First-principles data

- Mg3ZnTe4 (P-43m), biaxially strained by +4.5% in the (111) plane, cell otherwise fixed: MS1 energy relative to the unstrained structure 33.79 meV per atom, mean in-plane stress σ_∥ (positive = tensile) 3.437 GPa
- InAl4P4Sb (R3m), uniaxially strained by +3% along [11-20]: PBEsol energy relative to the unstrained structure 6.285 meV per atom, applied uniaxial stress (σ > 0 for tension) 2.861 GPa
- InGa3As4 (Pmm2), (010)-plane biaxial strain: -1%: GFN1-xTB (tight binding) energy relative to the unstrained structure 1.570 meV per atom, mean in-plane stress σ_∥ (positive = tensile) -1.044 GPa
- Au4Ag2ZnCd (I4/mmm), +3% uniaxial strain along [110]: PET-MAD-S 1.6 (machine-learned potential) energy relative to the unstrained structure 1.416 meV per atom, applied uniaxial stress (σ > 0 for tension) 0.720 GPa
- InPS3Se (P1), +3% axial strain along [001] at fixed cross-section: r²SCAN energy relative to the unstrained structure 3.058 meV per atom, applied uniaxial stress (σ > 0 for tension) 1.202 GPa
- Mg2Pb2SnS5 (R3m), uniaxially strained by +2.4% along [0001]: r²SCAN energy relative to the unstrained structure 3.374 meV per atom, applied uniaxial stress (σ > 0 for tension) 2.024 GPa
- GaAl3N4 (P3m1), +2.4% axial strain along [0001] at fixed cross-section: PBEsol energy relative to the unstrained structure 6.928 meV per atom, applied uniaxial stress (σ > 0 for tension) 8.764 GPa
- ScGaZnO4 (R3m), (0001)-plane biaxial strain: +0.75%: LDA energy relative to the unstrained structure 1.228 meV per atom, mean in-plane stress σ_∥ (positive = tensile) 2.336 GPa